Calculated properties

Formula, Method, Remark, Result
the reaction CoH(PF3)3* → Co(PF3)3* + H* on Al/Co-terminated CoAl(110), rev-vdW-DF2, the program warned about an electronic state; a reactant or product has no intact minimum, Co-H distance in the transition state (breaking bond) 2.33 Å; magnitude of the transition state's imaginary frequency (rigid slab) 455 cm-1; net Bader charge on the adsorbate in the transition state -1.29 e
CoH* -> Co* + H* on Co/Si-terminated CoSi (100), rev-vdW-DF2, -, Co-H distance in the transition state (breaking bond) 2.94 Å; magnitude of the transition state's imaginary frequency (rigid slab) 407 cm-1; net Bader charge on the adsorbate in the transition state -0.43 e; zero-point correction to the forward barrier -0.05 eV